DFT results

Crystal  Symmetry  Case  Functional  Remark  Result
cubic perovskite SrTiO3  -  Au_Sr  DFT (r2SCAN)  -  Bader charge of the Au atom (defect charge +3) 1.22 e; Bader charge of the Au atom (defect charge +2) 1.32 e; Bader charge of the Au atom (defect charge +1) 1.10 e; Bader charge of the Au atom (defect charge -1) 0.54 e
CaF2  Fm-3m  interstitial Au  DFT (r2SCAN)  the guest may have taken a host atom's site  Bader charge of the Au atom (defect charge +3) 1.55 e; Bader charge of the Au atom (defect charge +2) 1.15 e; Bader charge of the Au atom (defect charge -1) -0.62 e